Simulation summary

Formula; Symmetry; Theory; Result
Sr3AuIn; C2/m; r²SCAN; "n(Au 5d) per atom summed over filled states 9.9; band center ε_5d − EF of occupied Au states -4.67 eV; n(In 5s) per atom summed over filled states 1.6; band center ε_5s − EF of occupied In states -5.15 eV; n(In 5p) per atom summed over filled states 3.1; band center ε_5p − EF of occupied In states -1.10 eV"
orthorhombic Au₂InSn₃; Ibam, orthorhombic; r²SCAN; "n(Sn 5s) per atom summed over filled states 1.7; band center ε_5s − EF of occupied Sn states -6.92 eV; n(Sn 5p) per atom summed over filled states 2.5; band center ε_5p − EF of occupied Sn states -3.41 eV"
triclinic C₆H₅NO₇PbS; P-1, triclinic; r²SCAN+rVV10; "n(S 3p) per atom summed over filled states 1.4; band center ε_3p − E_VBM of occupied S states -7.24 eV"
orthorhombic Y₆Co₂Ga; Immm, orthorhombic; r²SCAN; "n(Ga 4p) per atom summed over filled states 2.6; band center ε_4p − EF of occupied Ga states -1.63 eV"
hexagonal Sc₂Pd₃Ag₃; P6₃/mmc, hexagonal; r²SCAN; "n(Sc 3d) per atom summed over filled states 1.7; band center ε_3d − EF of occupied Sc states -3.04 eV; n(Pd 4d) per atom summed over filled states 9.4; band center ε_4d − EF of occupied Pd states -3.43 eV; n(Ag 4d) per atom summed over filled states 9.8; band center ε_4d − EF of occupied Ag states -5.75 eV"
triclinic C₁₀H₁₄LiN₅O₃; P-1, triclinic; r²SCAN+rVV10; "n(C 2p) per atom summed over filled states 2.7; band center ε_2p − E_VBM of occupied C states -4.84 eV; n(O 2p) per atom summed over filled states 4.5; band center ε_2p − E_VBM of occupied O states -3.32 eV; n(N 2p) per atom summed over filled states 3.4; band center ε_2p − E_VBM of occupied N states -3.13 eV"
monoclinic Li₂Pd₃Ag₄; C2/m, monoclinic; r²SCAN; "n(Pd 4d) per atom summed over filled states 9.6; band center ε_4d − EF of occupied Pd states -2.20 eV; n(Ag 4d) per atom summed over filled states 9.9; band center ε_4d − EF of occupied Ag states -4.63 eV"
triclinic Au₂GeBi₂; P-1, triclinic; r²SCAN; "n(Au 5d) per atom summed over filled states 9.6; band center ε_5d − EF of occupied Au states -4.86 eV; n(Ge 4s) per atom summed over filled states 1.7; band center ε_4s − EF of occupied Ge states -8.22 eV; n(Ge 4p) per atom summed over filled states 2.6; band center ε_4p − EF of occupied Ge states -3.70 eV"